Simulation summary

Formula; Space group; Case; Functional; Remark; Result
Ta2SnO6; No. 15; -4.5% (010) biaxial strain, out-of-plane dimension fixed; r2SCAN; -; "hole effective mass (harmonic mean over directions) 0.913 m_e; ⟨σ_∥⟩ (tension positive) -14.99 GPa"
C14H4S12; No. 2; under biaxial strain of -3% in the (001) plane; mTASK; doubtful; hole effective mass (harmonic mean over directions) 1.903 m_e
ZnAl2S4; No. 164; -; rev-vdW-DF2; -; hole effective mass (harmonic mean over directions) 0.548 m_e
CsKZn2Sb2; No. 164; -; PBEsol; -; "hole effective mass (harmonic mean over directions) 0.085 m_e; G_H 18.74 GPa; E_VRH 45.74 GPa; elastic stiffness coefficient c11 79.51 GPa; elastic stiffness coefficient c12 24.83 GPa"
H4CuO2Cl2; Pmna; at 7.5 GPa; TASK; -; "hole effective mass (harmonic mean over directions) 2.720 m_e; maximum local spin moment 0.662 Bohr magnetons"
SnPt2S3Se3; No. 156; under biaxial strain of -1.6% in the (0001) plane; r2SCAN+D3(BJ); -; "hole effective mass (harmonic mean over directions) 0.881 m_e; E_strain 6.527 meV atom⁻¹; ⟨σ_∥⟩ (tension positive) -3.101 GPa"
MgSnO3; No. 63; -; EV93; doubtful; hole effective mass (harmonic mean over directions) 2.240 m_e
Na2CaBr4; No. 139; -; LAK; -; hole effective mass (harmonic mean over directions) 1.690 m_e
AgAlGeO4; I-4; -1.2% biaxial strain in the (001) plane; SCAN; -; hole effective mass (harmonic mean over directions) 3.424 m_e
Al7As4Sb3; No. 146; +1.6% [0001] uniaxial strain; LDA; -; hole effective mass (harmonic mean over directions) 0.204 m_e
C12H12N2Se2; No. 2; under 3 GPa; LDA; -; hole effective mass (harmonic mean over directions) 1.290 m_e
Mg3Cd4Se7; No. 160; at the lattice parameters of Mg3Zn4Se7; r2SCAN; -; hole effective mass (harmonic mean over directions) 0.421 m_e